Computed values

- pentamagnesium digallide (space group C2/c), (001)-oriented surface, 11.3 Å thick: LDA work function 3.58 eV